First-principles data

a free-standing (011) film of 8 cation layers cut from monoclinic (P21/c) Hf0.5Zr0.5O2, Hf and Zr in alternate planes, with 3 H2O taken up on each face per 38 Å² cell
functional: r2SCAN on r2SCAN+rVV10 geometries
remark: not checked against measurements
energy measured from the monoclinic (P21/c) bulk and a reservoir of free H2O at 0 K: -69.0 meV per cation

freestanding (101)-oriented tetragonal ZrO2 (P42/nmc) thin film with a thickness of 5 cation layers, indexed on a 3.6 × 3.6 × 5.2 Å cell, with 5 H2O taken up on each face per 45 Å² cell
functional: LDA on r2SCAN+rVV10 geometries
remark: not checked against measurements
energy measured from the monoclinic (P21/c) bulk and a reservoir of free H2O at 0 K: -236.6 meV per cation
E_rel of the parent crystal (reference: bulk monoclinic P21/c): 54.7 meV per cation

antipolar o-HfO2 (211) film (Pbca, freestanding, 5 cation layers thick), indexed on a 10.0 × 5.2 × 5.0 Å cell, with 4 H2O taken up on each face per 89 Å² cell
functional: PBEsol on r2SCAN+rVV10 geometries
remark: not checked against measurements
energy measured from the monoclinic (P21/c) bulk and a reservoir of free H2O at 0 K: 127.3 meV per cation
E_rel of the parent crystal (reference: bulk monoclinic P21/c): 42.3 meV per cation